DFT results

Task: estimate the r2SCAN result for K2Ac2Hf3O10 (I4/mmm).
Answer: conduction-band effective mass 0.55 mₑ

Task: estimate the r2SCAN result for Ba4Ag2In (R-3m).
Answer: shortest Ba–In bond length 3.53 Å and shortest Ba–Ag bond length 3.54 Å

Q: What does r2SCAN give for Au4InBi (F-43m)?
A: The plasma energy is 4.71 eV, the vF,rms is 7.52 ×10⁵ m/s and the product of resistivity and mean free path is 17.6 ×10⁻¹⁶ Ω m².

Q: What does r2SCAN+U give for PbNiCo3O8 (C2/m)?
A: The B/G is 1.81, the longitudinal speed of sound is 5.89 km s⁻¹, the shear wave velocity is 3.33 km s⁻¹, the average sound velocity is 3.70 km s⁻¹, the θD is 488 K and the amorphous limit of the lattice thermal conductivity is 1.4 W m⁻¹ K⁻¹.

Q: What does r2SCAN give for Ti4Ga5Sn (P4/m)?
A: The ρλ figure of merit along the worst transport axis is 29.7 ×10⁻¹⁶ Ω m².

Q: What does r2SCAN+rVV10 give for Na3GeTe3 (P21/c)?
A: The electron DOS mass mde is 0.95 mₑ, the Nc at 300 K is 2.3e+19 per cm³, the energy difference between the first and second conduction bands is 0.34 eV, the effective mass of holes is 1.8 mₑ, the valence band DOS mass is 3.0 mₑ and the effective density of states for holes at T = 300 K is 1.3e+20 per cm³.

Q: What does r2SCAN give for Y3Mg3Ir2Pt (P-62m)?
A: The K0 is 96 GPa.

Task: estimate the r2SCAN result for BaMg2IrAl (P4/mmm).
Answer: second-order elastic constant C11 150 GPa, second-order elastic constant C12 6.6 GPa, second-order elastic constant C13 11.8 GPa, second-order elastic constant C33 189 GPa, second-order elastic constant C44 17.0 GPa and second-order elastic constant C66 16.2 GPa

Task: estimate the r2SCAN + spin-orbit coupling result for SrSb2F10 (Cc).
Answer: valence-band spin splitting 0.00 meV and CB spin splitting 0.00 meV

Task: estimate the r2SCAN result for CaTi2Pd9 (P4/mmm).
Answer: second-order elastic constant C11 213 GPa, second-order elastic constant C12 133 GPa, second-order elastic constant C13 122 GPa, second-order elastic constant C33 214 GPa, second-order elastic constant C44 80.8 GPa and second-order elastic constant C66 96.6 GPa

Q: What does r2SCAN+rVV10 give for 121Sb Mössbauer spectroscopy of Ba2AgSb (Fm-3m)?
A: The Sb Mössbauer isomer shift with respect to InSb is 0.80 mm/s and the nuclear quadrupole coupling constant of antimony is 0.00 mm/s.

Task: estimate the HSE06 result for KNaLaTaO5 (P4/nmm).
Answer: calculated band gap Eg 5.2 eV

Q: What does r2SCAN give for LiZr3Ir4 (I4/mmm)?
A: The V/N is 17 Å^3/atom.

Q: What does r2SCAN+U shifted to the HSE06 gap give for Be3Mn4Ge3O12S (P-43n)?
A: The optical absorption edge at 10 μm⁻¹ (direct transitions only) is 5.78 eV, the absorption coefficient at 589 nm from direct transitions is 0.00 per μm and the ideal solar cell efficiency for a 0.5 μm thick absorber with direct absorption only is 0.0 %.

Q: What does r2SCAN give for Zr4PtCu (Cmmm)?
A: The reflectance dip wavelength is 530 nm and the reflectance at the dip minimum is 58 %.

Q: What does r2SCAN+rVV10 give for FrInBr3 (P-3)?
A: The ⟨q_Bader⟩(Fr) is 0.87 e, the ⟨q_Bader⟩(In) is 1.07 e and the ⟨q_Bader⟩(Br) is -0.64 e.